[LDA] USbBi (P4/nmm), substitutional Pb on the Sb site, 1/8 substitution: density of states within about 0.4 eV of the Fermi energy = 2.332 states/eV per atom, spin polarisation near the Fermi level = 1.61 %, M_tot per cell = 0.486 Bohr magnetons, largest on-site spin moment = 1.881 Bohr magnetons
[HSE] Ca2Cu3InGa4 (P-4m2), substitutional Ge on the In site, 1/4 substitution: density of states within about 0.4 eV of the Fermi energy = 0.315 states/eV per atom
[r²SCAN] CoAl2F9 (P-3m1), neutral Al vacancy, 36-site supercell: density of states within about 0.4 eV of the Fermi energy = 0.276 states/eV per atom, spin polarisation near the Fermi level = -88.86 %, M_tot per cell = 15 Bohr magnetons, largest on-site spin moment = 3.342 Bohr magnetons
[TASK] PtPd8As2 (P-1), neutral As on the Pd site (next to 3 As, 8 Pd and 1 Pt), 33-site supercell: density of states within about 0.4 eV of the Fermi energy = 0.551 states/eV per atom
[r2SCAN+SOC] Hf2ZrNbS8 (P-3m1): density of states within about 0.4 eV of the Fermi energy = 0.217 states/eV per atom
[GGA-PBEsol] CuZnBi (F-43m), neutral Zn-on-Bi antisite, 24-atom cell: density of states within about 0.4 eV of the Fermi energy = 0.343 states/eV per atom
[MS0] B2 MnPd (remark: not the ground state): density of states within about 0.4 eV of the Fermi energy = 0.445 states/eV per atom, spin polarisation near the Fermi level = -29.20 %, largest on-site spin moment = 4.174 Bohr magnetons [measured: MnPd (P4/mmm): ordered moment = 4.4 μB (for Mn, neutron diffraction)]
[SCAN+rVV10] Pt5SSe8Te (P3m1): density of states within about 0.4 eV of the Fermi energy = 0.237 states/eV per atom
[LDA] Sc6In2O (Fm-3m), neutral In interstitial, 36-atom cell: density of states within about 0.4 eV of the Fermi energy = 1.036 states/eV per atom
[LDA] Sc6IrTe2 (P31m), Cl substituting for Te, 1 in 12: density of states within about 0.4 eV of the Fermi energy = 1.021 states/eV per atom
[GGA-PBEsol] WPO5 (C2/c), substitutional As on the O site (site 2 of 3), 1/20 substitution: density of states within about 0.4 eV of the Fermi energy = 0.371 states/eV per atom
[SCAN+rVV10] HfW3C4 (P-1), substitutional Nb on the W site (site 2 of 2), 1/12 substitution (remark: doubtful: the cells may differ in a second way, such as a distortion that only some of them made, so their differences needn't come from the stated change): density of states within about 0.4 eV of the Fermi energy = 0.283 states/eV per atom
[BEEF-vdW] In4NAs2Sb (Cm): density of states within about 0.4 eV of the Fermi energy = 0.140 states/eV per atom
[r²SCAN] Mn2Ni3Si (P63/mmc), Ge substituting for Si, 1 in 6: density of states within about 0.4 eV of the Fermi energy = 0.467 states/eV per atom, spin polarisation near the Fermi level = -9.80 %, M_tot per cell = 52.87 Bohr magnetons, largest on-site spin moment = 3.965 Bohr magnetons
[r²SCAN] La2CuGa4Al3 (P-4m2), neutral La vacancy, 30-site supercell (remark: doubtful: the average over energy may be far from the value at the Fermi level itself, and can even change the other way): density of states within about 0.4 eV of the Fermi energy = 0.299 states/eV per atom
[r2SCAN+rVV10] WCr7 (R-3m): density of states within about 0.4 eV of the Fermi energy = 0.687 states/eV per atom
[HSE12s] La9Al3N2 (P-3m1): density of states within about 0.4 eV of the Fermi energy = 0.655 states/eV per atom
[r²SCAN] Pt2Si3 (P63/mmc), substitutional Bi on the Si site (6-fold site), 2.38% Bi doping: density of states within about 0.4 eV of the Fermi energy = 0.268 states/eV per atom
[HSE] CaBSi (P-6m2), substitutional C on the B site, 25% C doping: density of states within about 0.4 eV of the Fermi energy = 0.277 states/eV per atom
[BLYP] Ba3Ag2 (R-3), La substituting for Ba (14-fold site), 1 in 18: density of states within about 0.4 eV of the Fermi energy = 0.946 states/eV per atom
[GGA-PBEsol] ScHfPt4Si2 (Amm2), neutral Si on the Pt site (site 1 of 2), 32-site supercell: density of states within about 0.4 eV of the Fermi energy = 0.371 states/eV per atom
[HSE] KTiF2Cl2 (P4/mmm), Sr substituting for K, 1 in 4: density of states within about 0.4 eV of the Fermi energy = 0.137 states/eV per atom, spin polarisation near the Fermi level = 100 %, M_tot per cell = 5 Bohr magnetons, largest on-site spin moment = 0.952 Bohr magnetons
[HSE] TaNbW4Mo2 (P-4m2), substitutional Zr on the W site (site 1 of 3), 6.25% Zr doping: density of states within about 0.4 eV of the Fermi energy = 0.397 states/eV per atom
[GGA-PBEsol] HfZrIr4Zn2 (P4/mmm), neutral Ir vacancy, 32-site supercell: density of states within about 0.4 eV of the Fermi energy = 0.270 states/eV per atom